compound	functional	remark	result
step from cyclo[CH(O)CHCHCHCHCH]* and O* (initial state) to cyclo[CCHCH(O)CHCHCH]* and OH* (final state) on the Ru(0001) facet	harmonic transition-state theory on r²SCAN+rVV10//rev-vdW-DF2	the same calculation in rev-vdW-DF2 missed its lab check on barriers	log10 of the site-normalized forward rate constant in s⁻¹ at unit coverages, 200 °C -5.4; log10 of the site-normalized forward rate constant in s⁻¹ at unit coverages, 300 °C -2.2; log10 of the site-normalized forward rate constant in s⁻¹ at unit coverages, 400 °C 0.1; log10 of the reverse rate constant in s⁻¹ at 300 °C, per site at unit coverages 6.5
MoHO₂Br(a) → MoO₂Br(a) + H(a) on the Mo(110) facet	harmonic transition-state theory on RPBE//rev-vdW-DF2	-	log10 of the forward rate constant in s⁻¹ at 200 °C 9.1; log10 of the forward rate constant in s⁻¹ at 300 °C 9.8; log10 of the forward rate constant in s⁻¹ at 400 °C 10.3; log10 of the reverse rate constant in s⁻¹ at 300 °C, per site at unit coverages 7.3